First-principles data

crystal & case & functional & remark & quadrupole coupling C_Q of ¹⁷O [MHz] & field-gradient asymmetry η \\
\hline
amorphous InGaZnO4 quenched at 3 K/ps & O atom (bonded to 1 In, 1 Ga and 1 Zn at 1.85 to 2.07 Å), undefected host, quenched structure no. 3 & r²SCAN & such values missed their lab check; a learned potential made the glass & 5.21 & 0.37 \\